nitrided SiO2 layer on the basal faces of 4H-SiC, C atom (bonded to 2 O at 1.30 to 1.41 Å and 1 Si at 1.82 Å; bonded to the added O; 0.3 Å into the 4H-SiC from the interface at the C face (000-1) of 4H-SiC) at interstitial O (charge +1; spin moment 1 μB; 0.8 Å into the 4H-SiC from the interface at the C face (000-1) of 4H-SiC) in a stack / hybrid DFT (HSE06) (remark: one small model of the interface; a lower structure may be missing) / IAO partial charge on C in the ground state 0.02 e